CaIrN in #131 / HISS (remark: doubtful: it relaxed to a cell whose proportions differ from the given one's by over 8%) / bulk modulus K: 134 GPa
ordered Hf0.5Ti0.5Au in #99 / GGA-PBEsol / density of states within about 0.2 eV of the Fermi energy: 0.515 states/eV per atom / mean magnitude of the group velocity on the Fermi surface: 4.385 10⁵ m/s
half-Heusler BiCoHf / HSE06 / computed direct gap E_g,dir: 1.974 eV
PdPtTi6 in #200 / HSE06 / formation enthalpy: -0.5 eV atom⁻¹
CaCdO4V in #8 / GGA-PBEsol / formation enthalpy: -2.1 eV atom⁻¹
AgAlTiZn in #216 / GGA-PBEsol / intrinsic resistivity at 300 K: 49 micro-ohm cm
In3CuCl4 in I-42m / GGA-PBEsol / computed direct gap E_g,dir: 1.609 eV
Fe2LuSi2 in #139 / GGA-PBEsol / lowest optical-branch frequency at the BZ center (negative for an imaginary mode): 129.6 1/cm
FrNbS2Se2Tl2 in #42 / GGA-PBEsol / mean electronic dielectric constant ε_∞: 6.798 / mean long-wavelength refractive index: 2.607
InMgScY in #216 / AM05 / lowest optical-branch frequency at the BZ center (negative for an imaginary mode): 141.2 1/cm
AgAl7 in #12 / GGA-PBEsol / intrinsic resistivity at 300 K: 7 micro-ohm cm
ordered Sn0.75Ge0.25O2 in #148 / r²SCAN (remark: without LO-TO splitting) / ω_max(Γ): 691 1/cm
AgCdIn2Pt2 in #115 / r²SCAN / cell volume per atom: 21 Å³ per atom
Mg3S2Te4Zn3 in #8 / r²SCAN / mean electronic dielectric constant ε_∞: 5.807 / mean long-wavelength refractive index: 2.410
Lu2AsTe in R-3m / AM05 / formation enthalpy: -1.4 eV atom⁻¹
IrAg7 in Fm-3m, +3% biaxial strain in the (001) plane, other dimensions held / HSE06 / computed band gap E_g: 0.0 eV